Relaxed structures from a DFT study of these cases:
- H2 adsorbed on β-Si3N4(0001) with 6.0 OH and 6.0 NH per nm², carrying the product of O-H* + Mo(C6H6)2 → O-Mo(C6H6)(C6H6·H)*
- the reaction Mo(C6H6)(C6H6·H)* + H2 → Mo(C6H6·H)(H2)* + C6H6 (with the co-reactant's H-H bond parted) on β-Si3N4(0001) with 6.0 OH and 6.0 NH per nm², carrying the product of O-H* + Mo(C6H6)2 → O-Mo(C6H6)(C6H6·H)*
- the reaction Mo(C6H6)(C6H6·H)* + H2 → MoH(C6H6)* + C6H6·H2 on β-Si3N4(0001) with 6.0 OH and 6.0 NH per nm², carrying the product of O-H* + Mo(C6H6)2 → O-Mo(C6H6)(C6H6·H)*
- the reaction Mo(C6H6)(C6H6·H)* + H2 → MoH(C6H6)(C6H6·H)* + H* (with that H on an atom that held the fragment) on β-Si3N4(0001) with 6.0 OH and 6.0 NH per nm², carrying the product of O-H* + Mo(C6H6)2 → O-Mo(C6H6)(C6H6·H)*

They can include metastable forms and reference structures, such as a clean host or a free molecule. Learned potentials proposed many of the starting structures, and made any amorphous part.

A slab (C12H50MoN60O9Si45), relaxed in r2SCAN+rVV10 with the first 60 atoms held:
177
Lattice="13.1581 0 0 -6.5791 11.3953 0 0 0 30" pbc="T T F"
H 10.907 0.976 6
H 6.859 1.361 6
H 1.971 1.461 6
H 4.328 4.775 6
H 0.28 5.159 6
H 8.55 5.26 6
H -2.251 8.573 6
H 6.859 8.958 6
H 1.971 9.058 6
H 4.546 1.866 6.36
H -0.657 2.727 6.36
H 9.268 3.005 6.359
H -2.033 5.664 6.36
H 5.922 6.525 6.36
H 2.69 6.803 6.359
H 4.546 9.463 6.36
H -0.657 10.323 6.36
H -3.89 10.602 6.359
N 8.772 0 7.197
Si 10.487 0.212 7.197
Si 7.731 1.378 7.197
Si 1.52 2.207 7.197
N -0.203 2.392 7.197
N 4.609 2.426 7.197
N 8.752 2.779 7.197
N 2.193 3.798 7.197
Si 3.908 4.011 7.197
Si 1.152 5.177 7.197
Si 8.099 6.006 7.197
N -1.97 6.225 7.197
N 6.376 6.19 7.197
N 2.173 6.577 7.197
N -4.386 7.597 7.197
Si -2.672 7.809 7.197
Si 7.731 8.975 7.197
Si 1.52 9.804 7.197
N -0.203 9.989 7.197
N 4.609 10.023 7.197
N -4.406 10.375 7.197
N 4.386 0 8.649
N 10.985 1.02 8.649
N 1.97 1.372 8.649
N 6.782 1.406 8.649
Si 5.059 1.591 8.649
Si -1.152 2.42 8.649
Si 9.251 3.586 8.649
N -2.193 3.798 8.649
N 4.406 4.818 8.649
N 0.203 5.205 8.649
N 8.549 5.171 8.649
Si -1.52 5.39 8.649
Si 5.427 6.218 8.649
Si 2.672 7.384 8.649
N 4.386 7.597 8.649
N -2.173 8.617 8.649
N 1.97 8.969 8.649
N 6.782 9.003 8.649
Si 5.059 9.188 8.649
Si -1.152 10.017 8.649
Si -3.908 11.183 8.649
N 8.774 0.003 10.118
Si 10.493 0.199 10.098
Si 7.738 1.389 10.1
Si 1.504 2.208 10.098
N -0.22 2.399 10.099
N 4.614 2.406 10.102
N 8.767 2.787 10.094
N 2.192 3.798 10.125
Si 3.914 3.993 10.098
Si 1.161 5.191 10.098
Si 8.083 6.008 10.092
N -1.965 6.213 10.101
N 6.357 6.192 10.099
N 2.188 6.589 10.1
N 8.767 7.597 10.116
Si -2.671 7.802 10.112
Si 7.738 8.987 10.097
Si 1.511 9.807 10.097
N -0.218 9.99 10.103
N 4.618 10.008 10.099
N -4.398 10.388 10.098
N 8.523 5.166 11.536
N 1.996 8.992 11.537
N 11 0.995 11.55
N 1.937 1.372 11.552
N 6.799 1.423 11.554
Si 5.079 1.575 11.564
Si -1.165 2.41 11.561
Si 9.252 3.599 11.552
N 4.414 4.789 11.551
N 0.221 5.234 11.551
Si -1.501 5.398 11.565
Si 5.414 6.198 11.561
Si 2.673 7.408 11.559
N -2.193 8.596 11.572
N 6.798 9.026 11.55
Si 5.077 9.184 11.562
Si -1.164 9.987 11.57
Si -3.911 11.197 11.56
N -2.188 3.807 11.658
N 4.394 7.593 11.664
N -2.197 11.389 11.652
N 8.779 2.72 12.949
N -0.151 9.951 12.933
Si 10.469 0.221 13.016
Si 7.728 1.355 13.025
Si 1.532 2.218 13.015
N -0.171 2.43 12.97
N 4.562 2.439 12.967
Si 3.889 4.017 13.017
Si 1.155 5.165 13.015
Si 8.115 6.006 12.994
N -2.012 6.244 12.986
N 6.41 6.204 12.969
N 2.184 6.536 12.965
Si 7.734 8.947 13.01
Si 1.531 9.81 13.007
N 4.574 10.039 12.975
N -4.397 10.327 12.976
N 8.765 7.583 13.136
Si -2.676 7.842 13.076
N 2.193 11.392 13.15
N 2.19 3.799 13.161
H 4.103 1.818 13.632
H 9.55 2.626 13.61
H -0.473 3.153 13.623
H -2.521 5.606 13.598
H 2.95 6.456 13.633
H 6.113 6.931 13.62
H 4.09 9.418 13.624
H -3.601 10.193 13.604
H -0.68 9.773 13.784
H 1.893 0.401 14.141
H -0.599 5.758 14.141
H 11.85 1.41 14.223
H 6.043 2.045 14.212
H 8.465 4.198 14.174
H 5.274 5.197 14.223
H 6.015 9.546 14.221
O 10.938 1.088 14.319
O 2.037 1.354 14.307
O 6.792 1.441 14.349
O 4.36 4.879 14.323
O 0.152 5.154 14.307
O 8.639 5.15 14.286
H 1.835 8.045 14.266
O 6.752 8.918 14.32
O 2.046 8.991 14.327
O -2.235 8.705 14.354
H 4.564 0.106 14.902
H 0.214 10.533 15.587
H 8.418 7.212 15.671
H -2.369 6.316 15.751
C -1.854 11.373 15.972
H 1.21 6.578 16.226
C -0.649 10.451 16.23
H -4.078 11.09 16.319
H 4.945 0.96 16.412
Mo -2.14 8.964 16.425
H 1.454 7.218 16.52
C -2.775 6.92 16.557
C -4.175 7.234 16.59
C -3.098 10.791 16.668
C -0.509 9.987 17.568
H 7.287 7.76 17.744
C -2.067 7.1 17.807
C 8.342 7.513 17.77
H -1.036 6.767 17.866
H 0.419 9.528 17.888
C -2.906 10.349 18.016
C -1.617 9.989 18.446
H -3.751 10.155 18.666
C -2.808 7.172 19.028
C -4.152 7.4 19.023
H -1.513 9.52 19.416
H 8.448 7.486 19.946
H -2.275 7.056 19.966

A slab (C12H50MoN60O9Si45), relaxed in r2SCAN+rVV10 with the first 60 atoms held:
177
Lattice="13.1581 0 0 -6.5791 11.3953 0 0 0 30" pbc="T T F"
H 10.907 0.976 6
H 6.859 1.361 6
H 1.971 1.461 6
H 4.328 4.775 6
H 0.28 5.159 6
H 8.55 5.26 6
H -2.251 8.573 6
H 6.859 8.958 6
H 1.971 9.058 6
H 4.546 1.866 6.36
H -0.657 2.727 6.36
H 9.268 3.005 6.359
H -2.033 5.664 6.36
H 5.922 6.525 6.36
H 2.69 6.803 6.359
H 4.546 9.463 6.36
H -0.657 10.323 6.36
H -3.89 10.602 6.359
N 8.772 0 7.197
Si 10.487 0.212 7.197
Si 7.731 1.378 7.197
Si 1.52 2.207 7.197
N -0.203 2.392 7.197
N 4.609 2.426 7.197
N 8.752 2.779 7.197
N 2.193 3.798 7.197
Si 3.908 4.011 7.197
Si 1.152 5.177 7.197
Si 8.099 6.006 7.197
N -1.97 6.225 7.197
N 6.376 6.19 7.197
N 2.173 6.577 7.197
N -4.386 7.597 7.197
Si -2.672 7.809 7.197
Si 7.731 8.975 7.197
Si 1.52 9.804 7.197
N -0.203 9.989 7.197
N 4.609 10.023 7.197
N -4.406 10.375 7.197
N 4.386 0 8.649
N 10.985 1.02 8.649
N 1.97 1.372 8.649
N 6.782 1.406 8.649
Si 5.059 1.591 8.649
Si -1.152 2.42 8.649
Si 9.251 3.586 8.649
N -2.193 3.798 8.649
N 4.406 4.818 8.649
N 0.203 5.205 8.649
N 8.549 5.171 8.649
Si -1.52 5.39 8.649
Si 5.427 6.218 8.649
Si 2.672 7.384 8.649
N 4.386 7.597 8.649
N -2.173 8.617 8.649
N 1.97 8.969 8.649
N 6.782 9.003 8.649
Si 5.059 9.188 8.649
Si -1.152 10.017 8.649
Si -3.908 11.183 8.649
N 8.774 0.002 10.119
Si 10.493 0.199 10.098
Si 7.739 1.389 10.1
Si 1.504 2.208 10.099
N -0.221 2.397 10.1
N 4.614 2.408 10.1
N 8.767 2.787 10.095
N 2.192 3.798 10.124
Si 3.914 3.994 10.098
Si 1.161 5.191 10.099
Si 8.084 6.008 10.093
N -1.964 6.212 10.101
N 6.358 6.193 10.099
N 2.188 6.59 10.1
N 8.767 7.597 10.116
Si -2.67 7.801 10.113
Si 7.738 8.987 10.096
Si 1.511 9.806 10.097
N -0.217 9.992 10.101
N 4.618 10.008 10.1
N -4.399 10.388 10.097
N 8.522 5.166 11.537
N 1.993 8.991 11.54
N 10.998 0.992 11.553
N 1.936 1.374 11.553
N 6.798 1.421 11.553
Si 5.078 1.574 11.56
Si -1.166 2.407 11.563
Si 9.251 3.599 11.554
N 4.414 4.79 11.551
N 0.223 5.232 11.553
Si -1.5 5.395 11.566
Si 5.414 6.199 11.561
Si 2.673 7.409 11.559
N -2.189 8.595 11.572
N 6.798 9.029 11.55
Si 5.077 9.185 11.563
Si -1.167 9.989 11.563
Si -3.912 11.2 11.556
N -2.198 11.39 11.641
N -2.188 3.803 11.659
N 4.394 7.594 11.663
N -0.162 9.955 12.93
Si 10.463 0.218 13.018
Si 7.722 1.356 13.028
Si 1.533 2.217 13.019
N -0.171 2.427 12.974
N 4.559 2.436 12.961
N 8.775 2.719 12.951
Si 3.889 4.014 13.015
Si 1.156 5.166 13.019
Si 8.116 6.009 12.994
N -2.009 6.24 12.983
N 6.411 6.209 12.968
N 2.188 6.536 12.967
Si 7.741 8.951 13.004
Si 1.52 9.809 13.009
N 4.572 10.037 12.978
N -4.39 10.33 12.972
N 8.77 7.586 13.126
Si -2.667 7.837 13.079
N 2.19 3.799 13.161
N 2.186 11.389 13.155
H 4.099 1.814 13.624
H 9.545 2.627 13.613
H -0.473 3.152 13.624
H -2.502 5.605 13.609
H 2.956 6.457 13.633
H 6.11 6.928 13.626
H 4.095 9.412 13.627
H -3.592 10.21 13.599
H -0.71 9.726 13.759
H 1.894 0.407 14.174
H 11.845 1.409 14.217
H 6.037 2.054 14.216
H 8.456 4.208 14.187
H 5.284 5.188 14.212
H -0.573 5.78 14.182
H 1.837 8.028 14.235
H 6.034 9.55 14.239
O 10.934 1.085 14.32
O 2.043 1.361 14.316
O 4.372 4.868 14.321
O 0.165 5.155 14.318
O 8.634 5.16 14.293
O 6.776 8.927 14.327
O 2.014 8.979 14.331
O 6.782 1.446 14.35
O -2.221 8.675 14.372
H 4.448 0.287 15.11
H 0.084 10.489 15.426
H 8.798 7.408 15.474
H 4.224 7.097 15.746
H 4.02 7.813 15.751
H -2.42 5.862 15.949
C -1.942 11.111 16.008
C -0.503 10.663 16.32
C -3.828 7.455 16.413
Mo -2.44 9.107 16.42
C -2.85 6.464 16.74
H 6.556 0.087 16.873
H 2.827 0.316 17.072
C -2.806 11.186 17.136
H 0.299 8.754 17.236
C -0.547 9.43 17.233
H -5.145 8.926 17.322
C -4.303 8.269 17.509
C -2.491 6.224 18.043
H -1.729 5.481 18.252
C -2.49 10.451 18.307
C -1.406 9.556 18.369
C -4.096 7.814 18.851
C -3.186 6.839 19.125
H -3.218 10.428 19.109
H -1.335 8.874 19.209
H -4.667 8.271 19.652
H -2.998 6.514 20.141

A slab (C6H44MoN60O9Si45), relaxed in r2SCAN+rVV10 with the first 60 atoms held:
165
Lattice="13.1581 0 0 -6.5791 11.3953 0 0 0 30" pbc="T T F"
H 10.907 0.976 6
H 6.859 1.361 6
H 1.971 1.461 6
H 4.328 4.775 6
H 0.28 5.159 6
H 8.55 5.26 6
H -2.251 8.573 6
H 6.859 8.958 6
H 1.971 9.058 6
H 4.546 1.866 6.36
H -0.657 2.727 6.36
H 9.268 3.005 6.359
H -2.033 5.664 6.36
H 5.922 6.525 6.36
H 2.69 6.803 6.359
H 4.546 9.463 6.36
H -0.657 10.323 6.36
H -3.89 10.602 6.359
N 8.772 0 7.197
Si 10.487 0.212 7.197
Si 7.731 1.378 7.197
Si 1.52 2.207 7.197
N -0.203 2.392 7.197
N 4.609 2.426 7.197
N 8.752 2.779 7.197
N 2.193 3.798 7.197
Si 3.908 4.011 7.197
Si 1.152 5.177 7.197
Si 8.099 6.006 7.197
N -1.97 6.225 7.197
N 6.376 6.19 7.197
N 2.173 6.577 7.197
N -4.386 7.597 7.197
Si -2.672 7.809 7.197
Si 7.731 8.975 7.197
Si 1.52 9.804 7.197
N -0.203 9.989 7.197
N 4.609 10.023 7.197
N -4.406 10.375 7.197
N 4.386 0 8.649
N 10.985 1.02 8.649
N 1.97 1.372 8.649
N 6.782 1.406 8.649
Si 5.059 1.591 8.649
Si -1.152 2.42 8.649
Si 9.251 3.586 8.649
N -2.193 3.798 8.649
N 4.406 4.818 8.649
N 0.203 5.205 8.649
N 8.549 5.171 8.649
Si -1.52 5.39 8.649
Si 5.427 6.218 8.649
Si 2.672 7.384 8.649
N 4.386 7.597 8.649
N -2.173 8.617 8.649
N 1.97 8.969 8.649
N 6.782 9.003 8.649
Si 5.059 9.188 8.649
Si -1.152 10.017 8.649
Si -3.908 11.183 8.649
N 8.773 0.004 10.117
Si 10.493 0.201 10.099
Si 7.739 1.392 10.1
Si 1.505 2.21 10.097
N -0.22 2.401 10.099
N 4.613 2.405 10.102
N 8.767 2.791 10.099
N 2.194 3.798 10.12
Si 3.915 3.994 10.099
Si 1.161 5.189 10.099
Si 8.081 6.005 10.098
N -1.964 6.21 10.103
N 6.356 6.193 10.101
N 2.185 6.59 10.1
N 8.768 7.595 10.116
Si -2.67 7.797 10.098
Si 7.738 8.986 10.096
Si 1.51 9.809 10.097
N -0.219 9.988 10.1
N 4.615 10.008 10.099
N -4.395 10.386 10.097
N 11.002 0.997 11.548
N 1.942 1.374 11.548
N 8.519 5.17 11.548
N 1.979 8.987 11.539
N 6.795 9.024 11.546
N 6.8 1.429 11.552
Si 5.081 1.58 11.567
Si -1.164 2.41 11.562
Si 9.245 3.601 11.565
N 4.416 4.789 11.551
N 0.221 5.221 11.552
Si -1.498 5.391 11.568
Si 5.411 6.2 11.564
Si 2.665 7.406 11.563
N -2.186 8.601 11.551
Si 5.073 9.184 11.562
Si -1.156 9.995 11.569
Si -3.911 11.201 11.556
N -2.193 3.804 11.667
N 4.387 7.594 11.665
N -2.193 11.389 11.665
N -0.133 9.982 12.928
Si 10.479 0.226 13.017
Si 7.728 1.348 13.024
Si 1.537 2.217 13.013
N -0.166 2.424 12.969
N 4.566 2.44 12.971
N 8.759 2.728 12.967
Si 3.89 4.018 13.019
Si 1.154 5.159 13.018
Si 8.11 6.007 13.012
N 6.406 6.209 12.973
N -2.005 6.254 12.976
N 2.17 6.533 12.961
Si -2.697 7.817 13.005
Si 7.725 8.951 13.007
Si 1.551 9.815 13.01
N 4.58 10.042 12.974
N -4.409 10.33 12.963
N 8.786 0.003 13.143
N 2.193 3.795 13.148
N 8.76 7.59 13.127
H 4.109 1.816 13.634
H 9.53 2.636 13.628
H -0.469 3.141 13.629
H 6.101 6.922 13.634
H 4.099 9.424 13.628
H -3.632 10.244 13.615
H -2.448 5.631 13.65
H 2.913 6.491 13.656
H -0.559 10.324 13.784
H 1.857 0.417 14.196
H 11.857 1.411 14.233
H 6.031 1.982 14.236
H 8.458 4.231 14.239
H 5.268 5.19 14.246
H 6.018 9.552 14.231
O 10.944 1.092 14.321
O 2.047 1.364 14.314
O 6.765 1.355 14.34
O 4.352 4.877 14.327
O 0.189 5.107 14.334
O 8.636 5.184 14.32
H -0.496 5.791 14.334
O -2.272 8.693 14.316
O 6.758 8.927 14.325
O 2.105 9.016 14.324
H 1.788 8.106 14.381
H -0.212 9.324 15.925
Mo -1.858 9.088 16.109
H 3.6 0.762 16.438
H 6.054 0.277 16.627
H -1.311 7.603 16.664
H -4.413 10.143 16.729
C -1.266 11.035 17.096
C -3.419 10.192 17.17
C 3.892 0.117 17.269
C -3.03 9.095 18
C -0.792 10.022 17.978
H 0.269 9.891 18.147
H 3.706 0.679 18.196
H -3.703 8.281 18.236
C -1.685 9.056 18.455
H -1.335 8.225 19.051

A slab (C12H50MoN60O9Si45), relaxed in r2SCAN+rVV10 with the first 60 atoms held:
177
Lattice="13.1581 0 0 -6.5791 11.3953 0 0 0 30" pbc="T T F"
H 10.907 0.976 6
H 6.859 1.361 6
H 1.971 1.461 6
H 4.328 4.775 6
H 0.28 5.159 6
H 8.55 5.26 6
H -2.251 8.573 6
H 6.859 8.958 6
H 1.971 9.058 6
H 4.546 1.866 6.36
H -0.657 2.727 6.36
H 9.268 3.005 6.359
H -2.033 5.664 6.36
H 5.922 6.525 6.36
H 2.69 6.803 6.359
H 4.546 9.463 6.36
H -0.657 10.323 6.36
H -3.89 10.602 6.359
N 8.772 0 7.197
Si 10.487 0.212 7.197
Si 7.731 1.378 7.197
Si 1.52 2.207 7.197
N -0.203 2.392 7.197
N 4.609 2.426 7.197
N 8.752 2.779 7.197
N 2.193 3.798 7.197
Si 3.908 4.011 7.197
Si 1.152 5.177 7.197
Si 8.099 6.006 7.197
N -1.97 6.225 7.197
N 6.376 6.19 7.197
N 2.173 6.577 7.197
N -4.386 7.597 7.197
Si -2.672 7.809 7.197
Si 7.731 8.975 7.197
Si 1.52 9.804 7.197
N -0.203 9.989 7.197
N 4.609 10.023 7.197
N -4.406 10.375 7.197
N 4.386 0 8.649
N 10.985 1.02 8.649
N 1.97 1.372 8.649
N 6.782 1.406 8.649
Si 5.059 1.591 8.649
Si -1.152 2.42 8.649
Si 9.251 3.586 8.649
N -2.193 3.798 8.649
N 4.406 4.818 8.649
N 0.203 5.205 8.649
N 8.549 5.171 8.649
Si -1.52 5.39 8.649
Si 5.427 6.218 8.649
Si 2.672 7.384 8.649
N 4.386 7.597 8.649
N -2.173 8.617 8.649
N 1.97 8.969 8.649
N 6.782 9.003 8.649
Si 5.059 9.188 8.649
Si -1.152 10.017 8.649
Si -3.908 11.183 8.649
N 8.774 0.003 10.117
Si 10.493 0.199 10.098
Si 7.738 1.389 10.1
Si 1.504 2.208 10.098
N -0.22 2.399 10.099
N 4.614 2.406 10.102
N 8.767 2.787 10.094
N 2.192 3.798 10.124
Si 3.914 3.993 10.098
Si 1.161 5.191 10.098
Si 8.083 6.009 10.092
N -1.965 6.214 10.101
N 6.357 6.192 10.099
N 2.188 6.59 10.1
N 8.767 7.597 10.116
Si -2.671 7.802 10.112
Si 7.738 8.987 10.097
Si 1.511 9.807 10.097
N -0.218 9.99 10.104
N 4.618 10.008 10.099
N -4.398 10.388 10.098
N 11 0.995 11.55
N 8.523 5.166 11.535
N 1.996 8.992 11.537
N 6.798 9.026 11.55
N 1.937 1.372 11.551
N 6.799 1.423 11.554
Si 5.079 1.575 11.565
Si -1.165 2.41 11.56
Si 9.252 3.599 11.552
N 4.414 4.789 11.551
N 0.221 5.234 11.55
Si -1.502 5.398 11.565
Si 5.414 6.198 11.561
Si 2.672 7.408 11.559
N -2.192 8.596 11.573
Si 5.076 9.184 11.562
Si -1.164 9.987 11.571
Si -3.911 11.197 11.56
N -2.188 3.807 11.657
N 4.393 7.593 11.665
N -2.196 11.388 11.652
N 8.779 2.72 12.949
N -0.151 9.95 12.934
Si 10.469 0.222 13.015
Si 7.729 1.356 13.025
Si 1.532 2.218 13.015
N -0.171 2.43 12.969
N 4.563 2.439 12.967
Si 3.889 4.016 13.017
Si 1.154 5.164 13.014
Si 8.115 6.005 12.994
N -2.012 6.243 12.987
N 6.41 6.204 12.969
N 2.183 6.535 12.966
Si 7.734 8.947 13.01
Si 1.531 9.811 13.007
N 4.574 10.04 12.975
N -4.397 10.327 12.976
N 8.764 7.583 13.134
Si -2.676 7.841 13.078
N 2.193 11.392 13.149
N 2.19 3.799 13.159
H 4.104 1.818 13.633
H 9.55 2.627 13.61
H -0.472 3.153 13.622
H -2.52 5.606 13.6
H 2.95 6.455 13.632
H 6.113 6.931 13.62
H 4.089 9.419 13.623
H -3.602 10.193 13.605
H -0.68 9.769 13.786
H 1.893 0.401 14.14
H -0.6 5.754 14.141
H 11.85 1.41 14.222
H 6.044 2.045 14.213
H 8.465 4.198 14.175
H 5.273 5.197 14.223
H 6.014 9.545 14.219
O 10.938 1.088 14.319
O 2.037 1.354 14.306
O 6.793 1.442 14.35
O 4.359 4.879 14.322
O 0.15 5.147 14.305
O 8.639 5.151 14.286
H 1.837 8.047 14.265
O 6.751 8.918 14.319
O 2.05 8.992 14.326
O -2.237 8.701 14.359
H 4.56 0.108 14.886
H 8.407 7.227 15.638
H 0.202 10.538 15.596
H -2.388 6.321 15.79
C -1.867 11.385 15.958
H 0.846 6.737 16.168
C -0.666 10.465 16.234
H -4.093 11.106 16.291
H 4.927 0.978 16.39
H 0.941 7.432 16.423
Mo -2.162 8.975 16.43
C -2.812 6.936 16.578
C 8.948 7.258 16.57
C -3.116 10.808 16.647
C -0.537 10.008 17.576
C 8.277 7.558 17.729
H 7.224 7.809 17.67
C -2.136 7.129 17.844
H -1.11 6.791 17.936
H 0.389 9.555 17.908
C -2.936 10.376 18.001
C -1.652 10.017 18.445
H -3.788 10.192 18.644
C -2.909 7.225 19.043
C -4.251 7.46 19
H -1.555 9.555 19.419
H 8.325 7.561 19.906
H -2.402 7.121 19.997

A slab (C12H50MoN60O9Si45), relaxed in r2SCAN+rVV10 with the first 60 atoms held:
177
Lattice="13.1581 0 0 -6.5791 11.3953 0 0 0 30" pbc="T T F"
H 10.907 0.976 6
H 6.859 1.361 6
H 1.971 1.461 6
H 4.328 4.775 6
H 0.28 5.159 6
H 8.55 5.26 6
H -2.251 8.573 6
H 6.859 8.958 6
H 1.971 9.058 6
H 4.546 1.866 6.36
H -0.657 2.727 6.36
H 9.268 3.005 6.359
H -2.033 5.664 6.36
H 5.922 6.525 6.36
H 2.69 6.803 6.359
H 4.546 9.463 6.36
H -0.657 10.323 6.36
H -3.89 10.602 6.359
N 8.772 0 7.197
Si 10.487 0.212 7.197
Si 7.731 1.378 7.197
Si 1.52 2.207 7.197
N -0.203 2.392 7.197
N 4.609 2.426 7.197
N 8.752 2.779 7.197
N 2.193 3.798 7.197
Si 3.908 4.011 7.197
Si 1.152 5.177 7.197
Si 8.099 6.006 7.197
N -1.97 6.225 7.197
N 6.376 6.19 7.197
N 2.173 6.577 7.197
N -4.386 7.597 7.197
Si -2.672 7.809 7.197
Si 7.731 8.975 7.197
Si 1.52 9.804 7.197
N -0.203 9.989 7.197
N 4.609 10.023 7.197
N -4.406 10.375 7.197
N 4.386 0 8.649
N 10.985 1.02 8.649
N 1.97 1.372 8.649
N 6.782 1.406 8.649
Si 5.059 1.591 8.649
Si -1.152 2.42 8.649
Si 9.251 3.586 8.649
N -2.193 3.798 8.649
N 4.406 4.818 8.649
N 0.203 5.205 8.649
N 8.549 5.171 8.649
Si -1.52 5.39 8.649
Si 5.427 6.218 8.649
Si 2.672 7.384 8.649
N 4.386 7.597 8.649
N -2.173 8.617 8.649
N 1.97 8.969 8.649
N 6.782 9.003 8.649
Si 5.059 9.188 8.649
Si -1.152 10.017 8.649
Si -3.908 11.183 8.649
N 8.774 0.003 10.119
Si 10.493 0.199 10.097
Si 7.741 1.391 10.1
Si 1.506 2.207 10.096
N -0.218 2.397 10.097
N 4.617 2.407 10.102
N 8.77 2.789 10.096
N 2.196 3.796 10.126
Si 3.917 3.993 10.097
Si 1.161 5.185 10.1
Si 8.084 6.007 10.095
N -1.96 6.219 10.1
N 6.358 6.193 10.098
N 2.185 6.588 10.101
N 8.764 7.596 10.114
Si -2.674 7.806 10.111
Si 7.737 8.986 10.098
Si 1.509 9.807 10.097
N -0.218 9.992 10.102
N 4.616 10.006 10.099
N -4.402 10.39 10.097
N 11.001 0.993 11.549
N 1.942 1.373 11.549
N 4.418 4.791 11.55
N 8.525 5.167 11.538
N 1.993 8.99 11.538
N 6.802 1.422 11.555
Si 5.083 1.575 11.563
Si -1.166 2.41 11.555
Si 9.258 3.604 11.556
N 0.222 5.211 11.559
Si -1.504 5.408 11.569
Si 5.422 6.201 11.562
Si 2.671 7.409 11.557
N -2.218 8.619 11.562
N 6.795 9.029 11.55
Si 5.075 9.183 11.561
Si -1.169 9.989 11.566
Si -3.91 11.195 11.559
N -2.182 3.807 11.655
N 4.391 7.591 11.666
N -2.197 11.394 11.65
N 8.783 2.718 12.948
N -1.992 6.291 12.939
N -0.157 9.954 12.929
Si 10.467 0.22 13.015
Si 7.732 1.357 13.026
Si 1.538 2.216 13.008
N -0.166 2.424 12.963
N 4.572 2.439 12.969
Si 3.902 4.015 13.012
Si 1.156 5.161 13.005
Si 8.135 6.006 13.005
N 6.419 6.208 12.966
N 2.18 6.535 12.97
Si 7.73 8.952 13.013
Si 1.524 9.809 13.007
N 4.568 10.037 12.974
N -4.403 10.338 12.98
N 8.761 7.594 13.14
Si -2.677 7.848 13.07
N 2.202 3.798 13.163
N 2.191 11.388 13.156
H 4.111 1.818 13.632
H 9.545 2.644 13.62
H -0.486 3.146 13.607
H 2.962 6.442 13.618
H 6.125 6.94 13.612
H 4.083 9.415 13.62
H -3.604 10.192 13.602
H -2.01 5.719 13.773
H -0.688 9.752 13.775
H 1.897 0.406 14.143
H 11.862 1.397 14.205
H 6.05 2.051 14.212
H 8.435 4.204 14.2
H 5.281 5.217 14.199
H 1.834 8.023 14.214
H 6.005 9.553 14.213
O 10.949 1.082 14.318
O 2.035 1.361 14.31
O 4.372 4.884 14.317
O 0.144 5.124 14.315
O 8.607 5.154 14.313
O 6.745 8.929 14.321
O 2.028 8.97 14.322
O 6.797 1.447 14.352
O -2.247 8.718 14.353
H 4.572 0.113 14.897
H 0.599 4.839 15.114
H 0.219 10.528 15.566
H -2.359 6.325 15.732
H 8.424 7.205 15.678
C -1.842 11.375 15.966
H 2.699 5.813 16.127
C -0.64 10.448 16.214
H -4.066 11.095 16.32
H 4.966 0.958 16.41
H 2.169 6.262 16.398
Mo -2.133 8.967 16.413
C -2.76 6.921 16.545
C -4.161 7.228 16.592
C -3.085 10.797 16.667
C -0.493 9.985 17.553
H -1.008 6.769 17.839
C -2.041 7.101 17.789
C 8.368 7.505 17.78
H 7.312 7.75 17.764
H 0.436 9.526 17.868
C -2.888 10.35 18.013
C -1.597 9.99 18.436
H -3.731 10.155 18.666
C -2.769 7.166 19.018
C -4.113 7.391 19.026
H -1.489 9.521 19.406
H -2.227 7.052 19.951
H 8.495 7.475 19.955
